Calculated properties

DFT-r2SCAN predicts that Zn_In in zincblende InSb (1 of 16 replaced) has an energy of substitution of 0.43 eV.
PBEsol+SOC predicts that Cd substituting for Ta in MgTa2O6 (space group P42/mnm) (1 in 8) (remark: doubtful: the moment doesn't fit the electron count, so bands are partly filled on this k-mesh) has a total spin magnetic moment of the cell of 2.026 μ_B, a largest local magnetic moment (spin contribution) of 0.251 μ_B and a magnitude of the largest atomic orbital magnetic moment of 0.019 μ_B.